{"formula": "Ba4Sr6PdPt", "sg": "C2/m, No. 12", "xc": "r2SCAN+SOC", "remark": "doubtful: it includes the strain energy of another functional's geometry", "ΔE_mix vs. Immm Ba2Sr3Pd and Immm Ba2Sr3Pt [meV per atom]": -1.164}